Computed values

formula & space group & theory & result & experimental value \\
\hline
Ca3Y4Te9 & R-3m & DFT-r2SCAN & calculated least direct gap 2.21 eV & - \\
B2SeS2 & Cm & r2SCAN+rVV10 & volume 25 Å³/atom & - \\
UGeN & Cmcm & DFT-PBE & volume 17 Å³/atom & - \\
Cs2ThF6 & C2/m & DFT-HSE06 & volume 22 Å³/atom & - \\
CuO & Cccm & DFT-r2SCAN & net moment 0.0 μB/atom & - \\
Mn5Co3Si2 & I41md & r2SCAN+rVV10 & energy of formation -0.3 eV/atom & - \\
(PCl4)(ClO4) & I-4 & r2SCAN+D4 & density 2.26 g/cm³; energy above competing phases 387 meV/atom & - \\
Co3N & P6322 & DFT-r2SCAN & density 8.19 g/cm³; energy above competing phases 174 meV/atom; cohesive energy 4.57 eV/atom; states at Fermi level 0.43 per eV per atom & Co3N (hexagonal close-packed): density 7.92 g/cm³ \\
Mg(OH)Cl & P21/m & r2SCAN+D3 & density 2.31 g/cm³ & - \\
ZrCo2Si4 & Cmcm & DFT-PBE & density 5.48 g/cm³; energy above competing phases 47 meV/atom; cohesive energy 5.53 eV/atom; states at Fermi level 0.38 per eV per atom & - \\
Be2Al3B4 & P-3m1 & DFT-r2SCAN & energy of formation 0.1 eV/atom & - \\
ScAg2Ga & Fm-3m & DFT-r2SCAN & shear modulus 20 GPa; Young's modulus 55 GPa & - \\